DFT (PBEsol) predicts that Ti2Pd4Ni2B [I4/mmm, #139] has an energy of formation of -0.38 eV/atom.

DFT (PBEsol) predicts that SbB4N5 [I-4, #82] (remark: doubtful: the cell is unstable against strain in DFT) has an elastic constant C11 of -491.1 GPa, an elastic constant C12 of 1116 GPa, an elastic constant C13 of 189.5 GPa, an elastic constant C33 of 461.8 GPa and an elastic constant C44 of 34.74 GPa.

HSE12s predicts that MgBe2Zn3Te6 [P3m1, #156] has a computed band gap of 2.60 eV.

optB88-vdW+U gives LuOF [R-3m, #166] (on the lattice of DyOF) a computed smallest direct gap of 5.000 eV.